{"compound": "BiSc3Te2", "space_group": "Immm", "method": "r²SCAN+rVV10", "remark": "metallic, and in good metals electrons carry most of the heat", "electronic thermal conductivity at 300 K from the Wiedemann–Franz law (r2SCAN) [W/m·K]": 18, "Pugh ratio (K/G)": 1.87, "speed of sound (longitudinal) [km s⁻¹]": 4.25, "transverse speed of sound [km s⁻¹]": 2.38, "average sound velocity [km s⁻¹]": 2.64, "Debye characteristic temperature [K]": 267, "amorphous limit of the lattice thermal conductivity [W/m·K]": 0.58}
{"compound": "Pd2Cu3", "space_group": "C2/m", "method": "DFT-r2SCAN", "remark": "metallic, and in good metals electrons carry most of the heat", "electronic contribution to the thermal conductivity at 300 K (Wiedemann–Franz law) [W/m·K]": 260, "Pugh ratio (K/G)": 3.48, "speed of sound (longitudinal) [km s⁻¹]": 4.78, "transverse speed of sound [km s⁻¹]": 2.18, "average sound velocity [km s⁻¹]": 2.46, "Debye characteristic temperature [K]": 312, "amorphous limit of the lattice thermal conductivity [W/m·K]": 0.92}
{"compound": "C15 LaIr2", "method": "DFT-r2SCAN", "remark": "metallic, and in good metals electrons carry most of the heat", "electronic contribution to the thermal conductivity at 300 K (Wiedemann–Franz law) [W/m·K]": 14, "Pugh ratio (K/G)": 2.74, "speed of sound (longitudinal) [km s⁻¹]": 4.27, "transverse speed of sound [km s⁻¹]": 2.12, "average sound velocity [km s⁻¹]": 2.38, "Debye characteristic temperature [K]": 265, "amorphous limit of the lattice thermal conductivity [W/m·K]": 0.66}
{"compound": "Hf6C5", "space_group": "C2/m", "method": "DFT-r2SCAN", "remark": "metallic, and in good metals electrons carry most of the heat", "electronic contribution to the thermal conductivity at 300 K (Wiedemann–Franz law) [W/m·K]": 43, "Pugh ratio (K/G)": 1.26, "speed of sound (longitudinal) [km s⁻¹]": 5.86, "transverse speed of sound [km s⁻¹]": 3.64, "average sound velocity [km s⁻¹]": 4.01, "Debye characteristic temperature [K]": 500, "amorphous limit of the lattice thermal conductivity [W/m·K]": 1.3}
{"compound": "Sc5Se8", "space_group": "C2/m", "method": "r²SCAN+rVV10", "remark": "metallic, and in good metals electrons carry most of the heat", "electronic thermal conductivity at 300 K from the Wiedemann–Franz law (r2SCAN) [W/m·K]": 10, "Pugh ratio (K/G)": 2.12, "speed of sound (longitudinal) [km s⁻¹]": 4.24, "transverse speed of sound [km s⁻¹]": 2.28, "average sound velocity [km s⁻¹]": 2.55, "Debye characteristic temperature [K]": 261, "amorphous limit of the lattice thermal conductivity [W/m·K]": 0.58}
{"compound": "LiRuIn2", "space_group": "Fm-3m", "method": "DFT-r2SCAN", "remark": "metallic, and in good metals electrons carry most of the heat", "electronic contribution to the thermal conductivity at 300 K (Wiedemann–Franz law) [W/m·K]": 65, "Pugh ratio (K/G)": 2.34, "speed of sound (longitudinal) [km s⁻¹]": 4.50, "transverse speed of sound [km s⁻¹]": 2.35, "average sound velocity [km s⁻¹]": 2.63, "Debye characteristic temperature [K]": 305, "amorphous limit of the lattice thermal conductivity [W/m·K]": 0.78}
{"compound": "Sc4Ni3Rh", "space_group": "Pmmm", "method": "DFT-r2SCAN", "remark": "metallic, and in good metals electrons carry most of the heat", "electronic contribution to the thermal conductivity at 300 K (Wiedemann–Franz law) [W/m·K]": 78, "Pugh ratio (K/G)": 2.44, "speed of sound (longitudinal) [km s⁻¹]": 5.65, "transverse speed of sound [km s⁻¹]": 2.91, "average sound velocity [km s⁻¹]": 3.26, "Debye characteristic temperature [K]": 386, "amorphous limit of the lattice thermal conductivity [W/m·K]": 1.0}
{"compound": "Zr2V3W", "space_group": "R-3m", "method": "DFT-r2SCAN", "remark": "metallic, and in good metals electrons carry most of the heat", "κ_e at 300 K (Wiedemann–Franz, PBEsol) [W/m·K]": 13, "Pugh ratio (K/G)": 4.29, "speed of sound (longitudinal) [km s⁻¹]": 4.63, "transverse speed of sound [km s⁻¹]": 1.95, "average sound velocity [km s⁻¹]": 2.21, "Debye characteristic temperature [K]": 255, "amorphous limit of the lattice thermal conductivity [W/m·K]": 0.72}
{"compound": "Sr3Cu4Ge4", "space_group": "Immm", "method": "DFT-r2SCAN", "remark": "metallic, and in good metals electrons carry most of the heat", "electronic contribution to the thermal conductivity at 300 K (Wiedemann–Franz law) [W/m·K]": 23, "Pugh ratio (K/G)": 1.83, "speed of sound (longitudinal) [km s⁻¹]": 4.48, "transverse speed of sound [km s⁻¹]": 2.52, "average sound velocity [km s⁻¹]": 2.80, "Debye characteristic temperature [K]": 303, "amorphous limit of the lattice thermal conductivity [W/m·K]": 0.70}
{"compound": "Rh4ZnSi2", "space_group": "P4/mmm", "method": "DFT-r2SCAN", "remark": "metallic, and in good metals electrons carry most of the heat", "electronic contribution to the thermal conductivity at 300 K (Wiedemann–Franz law) [W/m·K]": 150, "Pugh ratio (K/G)": 2.30, "speed of sound (longitudinal) [km s⁻¹]": 6.21, "transverse speed of sound [km s⁻¹]": 3.26, "average sound velocity [km s⁻¹]": 3.64, "Debye characteristic temperature [K]": 455, "amorphous limit of the lattice thermal conductivity [W/m·K]": 1.2}
{"compound": "ordered Hf0.5Zr0.5Al2", "space_group": "F-43m", "method": "DFT-r2SCAN", "remark": "metallic, and in good metals electrons carry most of the heat", "electronic contribution to the thermal conductivity at 300 K (Wiedemann–Franz law) [W/m·K]": 24, "Pugh ratio (K/G)": 1.18, "speed of sound (longitudinal) [km s⁻¹]": 6.64, "transverse speed of sound [km s⁻¹]": 4.19, "average sound velocity [km s⁻¹]": 4.61, "Debye characteristic temperature [K]": 530, "amorphous limit of the lattice thermal conductivity [W/m·K]": 1.2}
{"compound": "ZrNb2Si2", "space_group": "P4/mbm", "method": "DFT-r2SCAN", "remark": "metallic, and in good metals electrons carry most of the heat", "electronic contribution to the thermal conductivity at 300 K (Wiedemann–Franz law) [W/m·K]": 28, "Pugh ratio (K/G)": 1.48, "speed of sound (longitudinal) [km s⁻¹]": 7.18, "transverse speed of sound [km s⁻¹]": 4.28, "average sound velocity [km s⁻¹]": 4.74, "Debye characteristic temperature [K]": 552, "amorphous limit of the lattice thermal conductivity [W/m·K]": 1.3}
{"compound": "LaRhIr", "space_group": "Imma", "method": "DFT-r2SCAN", "remark": "metallic, and in good metals electrons carry most of the heat", "electronic contribution to the thermal conductivity at 300 K (Wiedemann–Franz law) [W/m·K]": 19, "Pugh ratio (K/G)": 2.96, "speed of sound (longitudinal) [km s⁻¹]": 4.35, "transverse speed of sound [km s⁻¹]": 2.10, "average sound velocity [km s⁻¹]": 2.36, "Debye characteristic temperature [K]": 264, "amorphous limit of the lattice thermal conductivity [W/m·K]": 0.67}
{"compound": "Fe2Co3", "space_group": "I4/mmm", "method": "DFT-r2SCAN", "remark": "metallic, and in good metals electrons carry most of the heat", "κ_e at 300 K (Wiedemann–Franz, PBEsol) [W/m·K]": 290, "Pugh ratio (K/G)": 1.67, "speed of sound (longitudinal) [km s⁻¹]": 6.54, "transverse speed of sound [km s⁻¹]": 3.78, "average sound velocity [km s⁻¹]": 4.19, "Debye characteristic temperature [K]": 556, "amorphous limit of the lattice thermal conductivity [W/m·K]": 1.6}
{"compound": "BaRh3B2", "space_group": "P6/mmm", "method": "DFT-r2SCAN", "remark": "metallic, and in good metals electrons carry most of the heat", "κ_e at 300 K (Wiedemann–Franz, PBEsol) [W/m·K]": 40, "Pugh ratio (K/G)": 1.92, "speed of sound (longitudinal) [km s⁻¹]": 5.87, "transverse speed of sound [km s⁻¹]": 3.25, "average sound velocity [km s⁻¹]": 3.62, "Debye characteristic temperature [K]": 447, "amorphous limit of the lattice thermal conductivity [W/m·K]": 1.2}
{"compound": "ordered RuGa0.5Al0.5", "space_group": "Fm-3m", "method": "DFT-r2SCAN", "remark": "metallic, and in good metals electrons carry most of the heat", "electronic contribution to the thermal conductivity at 300 K (Wiedemann–Franz law) [W/m·K]": 80, "Pugh ratio (K/G)": 2.02, "speed of sound (longitudinal) [km s⁻¹]": 6.36, "transverse speed of sound [km s⁻¹]": 3.47, "average sound velocity [km s⁻¹]": 3.87, "Debye characteristic temperature [K]": 486, "amorphous limit of the lattice thermal conductivity [W/m·K]": 1.3}
{"compound": "Na3Pt4Ge4", "space_group": "I-43m", "method": "DFT-r2SCAN", "remark": "metallic, and in good metals electrons carry most of the heat", "electronic contribution to the thermal conductivity at 300 K (Wiedemann–Franz law) [W/m·K]": 27, "Pugh ratio (K/G)": 3.24, "speed of sound (longitudinal) [km s⁻¹]": 4.01, "transverse speed of sound [km s⁻¹]": 1.87, "average sound velocity [km s⁻¹]": 2.11, "Debye characteristic temperature [K]": 230, "amorphous limit of the lattice thermal conductivity [W/m·K]": 0.58}
{"compound": "Ti2Nb3B6", "space_group": "Cmmm", "method": "DFT-r2SCAN", "remark": "metallic, and in good metals electrons carry most of the heat", "κ_e at 300 K (Wiedemann–Franz, PBEsol) [W/m·K]": 65, "Pugh ratio (K/G)": 1.19, "speed of sound (longitudinal) [km s⁻¹]": 9.32, "transverse speed of sound [km s⁻¹]": 5.87, "average sound velocity [km s⁻¹]": 6.46, "Debye characteristic temperature [K]": 879, "amorphous limit of the lattice thermal conductivity [W/m·K]": 2.4}
{"compound": "CaYGe2", "space_group": "Amm2", "method": "DFT-r2SCAN", "remark": "metallic, and in good metals electrons carry most of the heat", "electronic contribution to the thermal conductivity at 300 K (Wiedemann–Franz law) [W/m·K]": 15, "Pugh ratio (K/G)": 1.37, "speed of sound (longitudinal) [km s⁻¹]": 5.26, "transverse speed of sound [km s⁻¹]": 3.20, "average sound velocity [km s⁻¹]": 3.53, "Debye characteristic temperature [K]": 368, "amorphous limit of the lattice thermal conductivity [W/m·K]": 0.79}
{"compound": "ThIr2Ge2", "space_group": "P4/nmm", "method": "DFT-r2SCAN", "remark": "metallic, and in good metals electrons carry most of the heat", "electronic contribution to the thermal conductivity at 300 K (Wiedemann–Franz law) [W/m·K]": 11, "speed of sound (longitudinal) [km s⁻¹]": 4.52, "transverse speed of sound [km s⁻¹]": 2.25, "average sound velocity [km s⁻¹]": 2.52, "Debye characteristic temperature [K]": 285, "amorphous limit of the lattice thermal conductivity [W/m·K]": 0.72}
{"compound": "V7Si", "space_group": "I4/mmm", "method": "DFT-r2SCAN", "remark": "metallic, and in good metals electrons carry most of the heat", "electronic contribution to the thermal conductivity at 300 K (Wiedemann–Franz law) [W/m·K]": 8.7, "Pugh ratio (K/G)": 3.57, "speed of sound (longitudinal) [km s⁻¹]": 6.68, "transverse speed of sound [km s⁻¹]": 3.01, "average sound velocity [km s⁻¹]": 3.40, "Debye characteristic temperature [K]": 429, "amorphous limit of the lattice thermal conductivity [W/m·K]": 1.3}
{"compound": "Sc2HfAg", "space_group": "P4/mmm", "method": "DFT-r2SCAN", "remark": "metallic, and in good metals electrons carry most of the heat", "electronic contribution to the thermal conductivity at 300 K (Wiedemann–Franz law) [W/m·K]": 18, "Pugh ratio (K/G)": 2.12, "speed of sound (longitudinal) [km s⁻¹]": 4.25, "transverse speed of sound [km s⁻¹]": 2.28, "average sound velocity [km s⁻¹]": 2.55, "Debye characteristic temperature [K]": 273, "amorphous limit of the lattice thermal conductivity [W/m·K]": 0.63}
{"compound": "Zr2Zn2Sn", "space_group": "Cmmm", "method": "DFT-r2SCAN", "remark": "metallic, and in good metals electrons carry most of the heat", "electronic contribution to the thermal conductivity at 300 K (Wiedemann–Franz law) [W/m·K]": 17, "Pugh ratio (K/G)": 1.79, "speed of sound (longitudinal) [km s⁻¹]": 5.08, "transverse speed of sound [km s⁻¹]": 2.87, "average sound velocity [km s⁻¹]": 3.20, "Debye characteristic temperature [K]": 358, "amorphous limit of the lattice thermal conductivity [W/m·K]": 0.85}
{"compound": "Hf2MoAg", "space_group": "P4/mmm", "method": "DFT-r2SCAN", "remark": "metallic, and in good metals electrons carry most of the heat", "electronic contribution to the thermal conductivity at 300 K (Wiedemann–Franz law) [W/m·K]": 34, "Pugh ratio (K/G)": 2.87, "speed of sound (longitudinal) [km s⁻¹]": 4.02, "transverse speed of sound [km s⁻¹]": 1.96, "average sound velocity [km s⁻¹]": 2.20, "Debye characteristic temperature [K]": 246, "amorphous limit of the lattice thermal conductivity [W/m·K]": 0.62}